Computed values

NiMgSc in I4mm by r²SCAN -> Fermi-level density of states 0.56 per eV per atom
C14H12N2O4Pb in P-1 by r2SCAN+rVV10 -> me* 4.70 m_0
InMg2AgTe4 in I-42m by r2SCAN+rVV10 shifted to the HSE06 gap -> index of refraction at 589 nm for light polarized perpendicular to the c-axis 3.02, n (E ∥ c, λ = 589 nm) 2.95
AuCu2La in Cmcm by r²SCAN -> Fermi-level density of states 0.49 per eV per atom
ReKCl6 in F-43m by r2SCAN+rVV10 -> imaginary dielectric function ε2 (interband only) at 0.5 eV 0.20, imaginary dielectric function ε2 (interband only) at 0.75 eV 0.01, imaginary dielectric function ε2 (interband only) at 1 eV 0.00, imaginary dielectric function ε2 (interband only) at 1.25 eV 0.09, imaginary dielectric function ε2 (interband only) at 1.5 eV 0.16, imaginary dielectric function ε2 (interband only) at 2 eV 0.63
Mn2P3 in C2/m by r²SCAN -> largest on-site spin moment (sphere-integrated) 2.33 μ_B
RhMg2 in Pnma by r²SCAN -> Rh-site Vzz -2.56 ×10²¹ V/m², quadrupole asymmetry parameter for rhodium 0.08
AlCuHo in P-62m by r²SCAN -> imaginary dielectric function ε2 (interband only) at 3 eV 13, imaginary dielectric function ε2 (interband only) at 5 eV 6.7